First-principles data

- SrLa3Si4 (Imm2): r²SCAN+rVV10 density ρ 4.92 g/cc, E_hull (compound itself excluded from the hull) 19 meV/atom, energy of cohesion 4.98 eV per atom, DOS at EF 0.49 per eV per atom
- Cu2AuPS4 (I-4): HSE06+D3 V/N 17.9 Å³/atom
- In15RhMo8O48 (Cmm2): r²SCANh V/N 12.1 Å³/atom
- ThZrO4 (P2/c, No. 13), (010) surface plane: the study of adsorption in HSE06+D4 (starting from r²SCAN's structures) energy of adsorption of fluorine from D4-corrected HSE06 1.31 eV
- Pt4CuAl (P2/m, No. 10): r²SCAN density ρ 16.68 g/cc, E_hull (compound itself excluded from the hull) 76 meV/atom, energy of cohesion 5.51 eV per atom, DOS at EF 0.46 per eV per atom
- Na2Lu4Si8PN17 (Cm, No. 8): DD-r²SCANH with spin-orbit coupling minimum direct energy gap less the fundamental gap with the dielectric-dependent hybrid DD-r²SCANH 0.73 eV
- Na5VWSe8 (C2, No. 5): r²SCAN+rVV10 formation energy per atom -0.92 eV per atom
- Ba5Hf2S11 (P-1, No. 2): r²SCAN V/N 27.8 Å³/atom